When the reaction O-[C3H9Si]* + HfCp2Me2 → O-Hf(C5H5)2Me* + [C3H9Si]Me (HfCp2Me2 = bis(cyclopentadienyl)dimethylhafnium) at a full inhibitor layer of (dimethylamino)trimethylsilane (bound by SiMe3(NMe2) + H* → SiC3H9* + C2H7N; 2.8 per nm²), less one molecule per cell, on amorphous SiO2 with 4.1 OH per nm² (1.45 nm² cell, gas at 10 Pa) is calculated with transition-state theory on rev-vdW-DF2//r²SCAN+rVV10 (remark: not checked against measurements; an unconfirmed saddle; one patch of a glass that a learned potential made; the separated products may be too high; the slab has a lower form; with estimated vibrations), the log10 of the net rate per site in s⁻¹, ignoring competing reactions (150 °C) is -18.6, the log10 of the net rate per site in s⁻¹, ignoring competing reactions (250 °C) is -15.5 and the log10 of the net rate per site in s⁻¹, ignoring competing reactions (350 °C) is -13.4. When a polar o-phase (Pca21) Hf0.5Zr0.5O2 (001) film with 6 layers of metal ions and vacuum on both sides (polar axis c, Hf and Zr in alternate planes, at +3% biaxial strain, bare, faces named by its polarization as cut) is calculated with LDA on r²SCAN+rVV10 geometries (remark: not checked against measurements), the energy of the equally strained crystal that it was cut from relative to the bulk monoclinic (P21/c) phase without strain is 170.2 meV per cation.